* bare (0001)-oriented ruthenium surface, surface Ru atom (bonded to 9 Ru, and to Mo of the adsorbate; level with the adsorbate-free surface's top heavy atom) beside the adsorbed product of the step MoCl5 → MoCl4* + Cl*, at a coverage of 0.99/nm²: r²SCAN+rVV10 (remark: the product may have lower forms) shortest Ru–Ru bond 2.62 Å, largest bond length d(Ru–Ru) 2.74 Å, surface–adsorbate Ru–Mo bond length 2.18 Å